Computed values

DFT (r2SCAN) predicts that a nitrogen–silicon defect pair (NO–SiY) in cubic Y2O3 (charge 0, C1 symmetry, local vibrational mode: the 3rd highest of 4) has an angular deviation from ⟨110⟩ of the motion of the silicon atom in the defect of 8 deg.